Calculations on Mo(CO)6 adsorbed on a full inhibitor layer of acetic acid (bound by AcOH + NH2* → C2H3O2* + NH3; 4.3 per nm²), less one molecule per cell, on a-Si3N4 surface bearing 4.3 NH2 groups and 4.3 NH groups per nm² (cell footprint 1.16 nm²) with ωB97M-V//r2SCAN+rVV10 (remark: not checked against measurements; one patch of a glass that a learned potential made; the slab has a lower form) yield a non-dissociative adsorption energy (negative if bound) of -0.67 eV.
With ωB97M-V//r2SCAN+rVV10, we obtain for tricarbonyl(trimethylenemethane)ruthenium adsorbed on a full inhibitor layer of 1,2,4-triazole (bound by triazole + OH* → C2H2N3* + H2O; 3.4 per nm²) on OH-terminated amorphous SiO2 (4.1 OH nm⁻²) (cell footprint 1.45 nm²) (remark: not checked against measurements; one patch of a glass that a learned potential made; the slab has a lower form) a non-dissociative adsorption energy (negative if bound) of -0.64 eV.
With HSE06-D3(BJ)//r2SCAN+rVV10, we obtain for (cyclopentadienyl)tris(dimethylamido)hafnium adsorbed on a full inhibitor layer of ethanethiol (bound by EtSH + OH* → C2H5S* + H2O; 3.3 per nm²), less one molecule per cell, on OH-terminated amorphous HfO2 (6.7 OH nm⁻²) (cell footprint 1.19 nm²) (remark: not checked against measurements; one patch of a glass that a learned potential made) a non-dissociative adsorption energy (negative if bound) of -1.46 eV.
With r2SCAN+rVV10, we obtain for MoO2Cl2 adsorbed on a full inhibitor layer of 3-hexyne (bound by hexyne → C6H9* + ½ H2; 3.4 per nm²), less one molecule per cell, on pristine W(110) (cell footprint 1.48 nm²) (remark: not checked against measurements) a non-dissociative adsorption energy (negative if bound) of -4.78 eV.
With HSE06-D3(BJ)//r2SCAN+rVV10, we obtain for MoCl5 adsorbed on a full inhibitor layer of butylphosphonic acid (bound by BuPO3H2 + OH* → PC4H10O3* + H2O; 5.4 per nm²), less one molecule per cell, on OH-terminated amorphous Al2O3 (7.2 OH nm⁻²) (cell footprint 1.11 nm²) (remark: not checked against measurements; includes a rearrangement of the surface; one patch of a glass that a learned potential made; the reference layer relaxed to a lower form; the slab has a lower form) a non-dissociative adsorption energy (negative if bound) of -1.58 eV.
Calculations on HfCl4 adsorbed on a full inhibitor layer of C6H6 (bound by C6H6 → C6H6*; 2.5 per nm²) on pristine Ru(0001) (cell footprint 1.57 nm²) with rev-vdW-DF2//r2SCAN+rVV10 (remark: not checked against measurements) yield a non-dissociative adsorption energy (negative if bound) of -0.44 eV.
With optB88-vdW//r2SCAN+rVV10, we obtain for butyltrihydroxysilane adsorbed on pristine (100) surface of TiN (cell footprint 1.16 nm²) (remark: not checked against measurements) a non-dissociative adsorption energy (negative if bound) of -1.92 eV.
Calculations on Mo(C6H6)2 adsorbed on a full inhibitor layer of bis(dimethylamino)dimethylsilane (bound by SiMe2(NMe2)2 → SiC6H17N2* + ½ H2; 2.0 per nm²), less one molecule per cell, on pristine Mo(110) (cell footprint 1.54 nm²) with r2SCAN+rVV10 (remark: not checked against measurements; a structure isn't fully relaxed; its electronic state is in doubt; the inhibitors move aside, over an unknown barrier) yield a non-dissociative adsorption energy (negative if bound) of -2.60 eV.
Calculations on H2O adsorbed on a full inhibitor layer of ethanethiol (bound by EtSH → C2H5S* + ½ H2; 6.1 per nm²) on pristine Cu(111) (cell footprint 1.48 nm²) with r2SCAN+rVV10 (remark: this method missed its lab check on layers' densities and losses) yield a non-dissociative adsorption energy (negative if bound) of -0.14 eV.
Calculations on H2O adsorbed on a full inhibitor layer of (dimethylamino)trimethylsilane (bound by SiMe3(NMe2) + H* → SiC3H9* + C2H7N; 3.0 per nm²) on hydroxylated monoclinic ZrO2 (-111) surface with a bridging OH density of 4.5 nm⁻² (cell footprint 1.33 nm²) with rev-vdW-DF2//r2SCAN+rVV10 (remark: r2SCAN+rVV10 missed its lab check on layers' densities and losses) yield a non-dissociative adsorption energy (negative if bound) of -0.69 eV.